Computed values

| Compound | Symmetry | Case | Theory | Remark | Enthalpy per atom relative to the unsheared state at a shear strain of 10.5% [meV per atom] | Enthalpy per atom relative to the unsheared state at a shear strain of 14% [meV per atom] | Enthalpy per atom relative to the unsheared state at a shear strain of 17.5% [meV per atom] | Enthalpy per atom relative to the unsheared state at a shear strain of 21% [meV per atom] | Enthalpy per atom relative to the unsheared state at a shear strain of 24.5% [meV per atom] | Enthalpy per atom relative to the unsheared state at a shear strain of 28% [meV per atom] |
|---|---|---|---|---|---|---|---|---|---|---|
| platinum dialuminide | Fm-3m | fluorite-type structure, under a constant hydrostatic pressure of 8 GPa, in shear on (001) along [110], other stresses relaxed, stress and strain counted from the hydrostatic state | r²SCAN | past the first instability in r2SCAN | 27.3 | 46.6 | 69.1 | 93.9 | 121.3 | 150.8 |